Calculated properties

According to r²SCAN+U, Cr1 Mn2 O6 W1 (space group P1) has a bulk modulus of 163 GPa.

At the r2SCAN meta-GGA level, Gd16 O21 (space group R3) shows a formation energy of -3.5 eV per atom.

At the r²SCAN+rVV10 level, La2 Ni1 S6 Sn1 (space group P21/m) shows a calculated band gap of 0.0 eV.

At the r2SCAN meta-GGA level, B2 Fe3 Ir5 (space group P4/mbm) shows a volume of 13 Å³ per atom.

At the r²SCAN+rVV10 level, Cu3(PO4)2 (space group P-1) shows a formation energy of -1.7 eV per atom. Measurements on it find a formation enthalpy of -2231.4 kJ/mol (298 K).

According to r2SCAN meta-GGA, an Al3 Co1 Fe1(10-11) slab (space group P3m1) has a surface energy of 1.8 J/m².

According to r2SCAN meta-GGA, the (100) surface of YNiSb (space group F-43m) (no spin) (remark: may be polar) has a surface energy of 1.3 J/m².

At the r2SCAN meta-GGA level, La6Gd2O11 (space group P-3m1) shows a formation energy of -3.5 eV per atom.

According to r2SCAN meta-GGA, As1 Ba1 N1 Sn2 (space group P-1) has a density of 5.71 g/cm³, an energy above competing phases of 109 meV/atom and a cohesive energy of 3.70 eV/atom.

At the r2SCAN meta-GGA level, the (201) surface of MgFe4P2 (space group Pnnm) shows a surface energy of 1.6 J/m².

At the the RPA on the rivals' mixture (on r²SCAN's orbitals) level, MnNbN (space group P4/nmm) shows an energy above the rivals' mixture by the RPA of 77 meV per atom.

According to r²SCAN+rVV10, Bi1 O5 Ru1 (space group P21) has a largest atomic moment of 0.37 μB, a magnetisation of 0.00 T and a lead of parallel spins over the best other order of -1 meV per magnetic atom.

According to r2SCAN meta-GGA, Fe1 Ir1 (space group R-3m) has a formation energy of -0.1 eV per atom.

According to r2SCAN meta-GGA, In2 Mn1 V1 (space group P-1) has a formation energy of -0.1 eV per atom.

At the r²SCAN+rVV10 level, Bi1 Cu4 O3 (space group P4/nbm) shows a density of 8.30 g/cm³, an energy above competing phases of 246 meV/atom, a cohesive energy of 3.94 eV/atom and a states at Fermi level of 0.42 per eV per atom.

At the r²SCAN+rVV10 level, Mn3 Mo1 Nb1 P5 (space group Pmc21) (remark: the magnetic order is undecided) shows a magnetic moment of 0.0 μB per atom.